Simulation summary

Compound	Case	Functional	Remark	Zr 3d5/2 core ionization energy (relative to the vacuum level of the surface with no adsorbate, calibrated using one experimental peak) [eV]
hydroxylated monoclinic ZrO2(-111), with 4.5 bridging OH per nm²	Zr atom (bonded to 4 N, and to 2 O of the surface) of intact adsorbed Zr(NEtMe)4, coverage 0.75 per nm²	PBEsol ΔSCF on r2SCAN+rVV10 geometries	its lab check passed, but had no case like this; its calibration, in a metal, may not carry over; a bond of the surface opens; less sure for a transition metal in a compound	185.39